When Mg5Ag2In2 (Cmce, No. 64) is calculated with r2SCAN, the volume is 22.2 Å³ per atom. When Ta3Te4Se2 (C2/m, No. 12) is calculated with r2SCAN+rVV10, the mean interband ε2 from 800 to 2500 nm is 18. We ran r2SCAN on KAg2HfF8 (P-1, No. 2) and found that its electron density of states mass is 18 m_e, its effective density of conduction states at 300 K is 1.9e+21 per cm³, its distance to the next conduction band of its spin is 3.11 eV, its hole mass is 30 m_e, its hole density of states mass is 12 m_e and its effective density of valence states at 300 K is 1.1e+21 per cm³. When Hf3InB (Pm-3m) is calculated with r2SCAN, the electrons per atom (filled shells, B 2p) is 2.6 and the band centre from the Fermi level (filled shells, B 2p) is -2.81 eV. We ran r2SCAN shifted to the HSE06 gap + spin-orbit coupling on LiBiSnTe3 (P3m1, No. 156) and found that its calculated onset above band gap is 0.14 eV, its onset of direct absorption at 10 per μm is 0.98 eV, its direct absorption at 589 nm is 64 per μm and its efficiency of an ideal solar cell 0.5 μm thick by direct absorption is 1.0 %. We ran r2SCAN on Ba2CaAg2 (P4/mbm) and found that its interband ε2 (3 eV) is 5.9 and its interband ε2 (5 eV) is 2.8. We ran r2SCAN+U on Sr3CoIrO6 (C2/c) and found that its mean electron effective mass is 22.00 electron masses. When La2Pd2GeBi (P-6m2, No. 187) is calculated with r2SCAN, the permittivity at 633 nm (ε1) is -0.67 and the permittivity at 633 nm (ε2) is 9.6.